1. WMoN2 [P-3m1], +2% biaxial strain in the (0001) plane: PBEsol cell volume per atom 10.2 Å³/atom
2. ordered Al$_{0.5}$Ga$_{0.5}$As [P1]: GFN1-xTB (tight binding) cell volume per atom 22.8 Å³/atom
3. ordered Zr$_{0.5}$Ti$_{0.5}$O$_2$ [I-4m2], biaxial ε$_∥$ = -2%, (001) plane: LDA cell volume per atom 12.4 Å³/atom
4. Na$_3$TaNb$_2$O$_9$ [Cmmm]: LDA (remark: doubtful: it includes the strain energy of another functional's geometry) E$_f$ -2.91 eV atom⁻¹